Simulation summary

crystal & case & method & remark & stable charge across the gap of amorphous InGa3Zn2O8 [e] \\
\hline
interstitial H near the interface of amorphous HfO2 on amorphous InGa3Zn2O8 & 1.1 Å into the amorphous InGa3Zn2O8 from interface 1, bonded to 1 O at charge +1, bonded to 2 Zn at charge -1 & TASK & one site in one model; shallow levels aren't counted & 1 \\